Calculated properties

Formula & Case & Functional & Remark & Result \\
\hline
a-HfO$_2$ (F coverage: 6.7 nm⁻²) & full inhibitor layer of (dimethylamino)trimethylsilane (bound by SiMe3(NMe2) + F* → C2H6N* + SiC3H9F), 1.19 nm² supercell, coverage of 2.5 molecules/nm² & r²SCAN+rVV10 & this method missed its lab check on layers' densities and losses; another form might fill its gaps; one patch of a glass that a learned potential made; the slab has a lower form; this layer may not form & mean ΔE$_r$ per molecule -0.18 eV; reaction energy of putting back the most weakly held molecule -0.06 eV \\
clean ruthenium (0001) surface & full inhibitor layer of butylphosphonic acid (bound by BuPO3H2 → PC4H10O3* + ½ H2), 1.57 nm² supercell, coverage of 5.7 molecules/nm² & rev-vdW-DF2//r²SCAN+rVV10 & r2SCAN+rVV10 missed its lab check on layers' densities and losses & mean ΔE$_r$ per molecule -1.92 eV; reaction energy of putting back the most weakly held molecule -2.39 eV \\
a-Al$_2$O$_3$ with an OH site density of 7.2 sites/nm² & full inhibitor layer of 2,2,6,6-tetramethyl-3,5-heptanedione (enol) (bound by Hthd + OH* → C11H19O2* + H2O), 1.11 nm² supercell, coverage of 1.8 molecules/nm² & ωB97M-V//r²SCAN+rVV10 & r2SCAN+rVV10 missed its lab check on layers' densities and losses; one patch of a glass that a learned potential made; the slab has a lower form & mean ΔE$_r$ per molecule -1.02 eV; reaction energy of putting back the most weakly held molecule -0.99 eV \\
clean TiN (100) facet & full inhibitor layer of butyl(dimethylamino)dimethylsilane (bound by SiMe2(nBu)(NMe2) → SiC8H20N* + ½ H2), 1.78 nm² supercell, coverage of 1.7 molecules/nm² & optB88-vdW//r²SCAN+rVV10 & r2SCAN+rVV10 missed its lab check on layers' densities and losses; this layer may not form & mean ΔE$_r$ per molecule -1.22 eV; reaction energy of putting back the most weakly held molecule -1.12 eV \\
clean copper (111) surface & full inhibitor layer of thiophene (bound by thiophene → C4H3S* + ½ H2), 1.48 nm² supercell, coverage of 4.7 molecules/nm² & r²SCAN+rVV10 & this method missed its lab check on layers' densities and losses; the full layer is unfavourable at 200 °C and 100 Pa & mean ΔE$_r$ per molecule -0.20 eV; reaction energy of putting back the most weakly held molecule 0.01 eV \\
amorphous Si$_3$N$_4$ functionalized with fluorine at 4.3 atoms/nm² and NH at 4.3 groups/nm² & full inhibitor layer of butanethiol (bound by BuSH → C4H9S* + H*, opening a bond of the surface), 1.16 nm² supercell, coverage of 1.7 molecules/nm² & HSE06-D3(BJ)//r²SCAN+rVV10 & r2SCAN+rVV10 missed its lab check on layers' densities and losses; one patch of a glass that a learned potential made; sensitive to the site; the slab has a lower form; this layer may not form & mean ΔE$_r$ per molecule -1.48 eV; reaction energy of putting back the most weakly held molecule -1.19 eV \\
NH$_2$/H-terminated Si(100)-(2×1) (one of each per dimer, all NH$_2$ on the same side of the dimer row) & full inhibitor layer of butanethiol (bound by BuSH + NH2* → C4H9S* + NH3), 1.18 nm² supercell, coverage of 3.4 molecules/nm² & optB88-vdW//r²SCAN+rVV10 & r2SCAN+rVV10 missed its lab check on layers' densities and losses; this layer may not form & mean ΔE$_r$ per molecule -0.70 eV; reaction energy of putting back the most weakly held molecule -0.64 eV \\
amorphous SiO2 with 4.1 OH per nm² & full inhibitor layer of HCOOH (bound by HCOOH + OH* → CHO2* + H2O), 1.45 nm² cell, 4.1 molecules per nm² & HSE06-D3(BJ)//r²SCAN+rVV10 & r2SCAN+rVV10 missed its lab check on layers' densities and losses; one patch of a glass that a learned potential made; the full layer is unfavourable at 200 °C and 100 Pa; the slab has a lower form & mean ΔE$_r$ per molecule 0.26 eV; reaction energy of putting back the most weakly held molecule 0.45 eV \\
wurtzite-type CoO(0001) surface with a bridging OH coverage of 5.7 nm⁻² (model of the native oxide of Co) & full inhibitor layer of acetic acid (bound by AcOH + OH* → C2H3O2* + H2O), 1.40 nm² supercell, coverage of 5.7 molecules/nm² & HSE06-D3(BJ)//r²SCAN+rVV10 & r2SCAN+rVV10 missed its lab check on layers' densities and losses & mean ΔE$_r$ per molecule -0.99 eV; reaction energy of putting back the most weakly held molecule -0.93 eV \\
disordered RuO2 layer on Ru(0001), with 3.8 OH per nm² (a model of ruthenium's native oxide) & full inhibitor layer of aniline (bound by aniline + OH* → C6H6N* + H2O), 1.57 nm² cell, 3.8 molecules per nm² & rev-vdW-DF2//r²SCAN+rVV10 & r2SCAN+rVV10 missed its lab check on layers' densities and losses; its electronic state is in doubt; one patch of a glass that a learned potential made; sensitive to the site & mean ΔE$_r$ per molecule -0.61 eV \\
native oxide of molybdenum, modeled as amorphous MoO$_3$ with 4.1 OH per nm² & full inhibitor layer of 3-hexyne (bound by hexyne + H* → C6H11*), 1.46 nm² supercell, coverage of 2.7 molecules/nm² & HSE06-D3(BJ)//r²SCAN+rVV10 & r2SCAN+rVV10 missed its lab check on layers' densities and losses; one patch of a glass that a learned potential made & mean ΔE$_r$ per molecule -1.73 eV; reaction energy of putting back the most weakly held molecule -1.56 eV \\
clean molybdenum (110) surface & full inhibitor layer of trimethylamine (bound by NMe3 → C3H8N* + ½ H2), 1.54 nm² supercell, coverage of 3.3 molecules/nm² & r²SCAN+rVV10 & this method missed its lab check on layers' densities and losses; its electronic state is in doubt & mean ΔE$_r$ per molecule -1.06 eV; reaction energy of putting back the most weakly held molecule -0.71 eV \\
clean tungsten (110) surface & full inhibitor layer of FC6H4NH2 (bound by FC6H4NH2 → C6H5NF* + ½ H2), 1.48 nm² supercell, coverage of 2.7 molecules/nm² & optB88-vdW//r²SCAN+rVV10 & r2SCAN+rVV10 missed its lab check on layers' densities and losses & mean ΔE$_r$ per molecule -2.16 eV; reaction energy of putting back the most weakly held molecule -1.94 eV \\
bare CoSi$_2$(111) with the surface stacking sequence Si/Co/Si & full inhibitor layer of (dimethylamino)trimethylsilane (bound by SiMe3(NMe2) → SiC5H14N* + H*), 1.10 nm² supercell, coverage of 2.7 molecules/nm² & RPBE//r²SCAN+rVV10 & r2SCAN+rVV10 missed its lab check on layers' densities and losses & mean ΔE$_r$ per molecule 0.80 eV; reaction energy of putting back the most weakly held molecule 1.27 eV \\
hydroxylated m-ZrO$_2$($\bar{1}$11) surface (4.5 bridging OH/nm²) & full inhibitor layer of butylphosphonic acid (bound by BuPO3H2 + OH* → PC4H10O3* + H2O), 1.33 nm² supercell, coverage of 4.5 molecules/nm² & rev-vdW-DF2//r²SCAN+rVV10 & r2SCAN+rVV10 missed its lab check on layers' densities and losses & mean ΔE$_r$ per molecule -1.55 eV; reaction energy of putting back the most weakly held molecule -1.32 eV \\
hydroxylated wurtzite ZnO(0001), with 5.6 bridging OH per nm² & full inhibitor layer of (dimethylamino)trimethylsilane (bound by SiMe3(NMe2) + H* → SiC3H9* + C2H7N), 1.44 nm² cell, 2.8 molecules per nm² & r²SCAN+rVV10 & this method missed its lab check on layers' densities and losses; this layer may not form & mean ΔE$_r$ per molecule -1.13 eV; reaction energy of putting back the most weakly held molecule -1.23 eV \\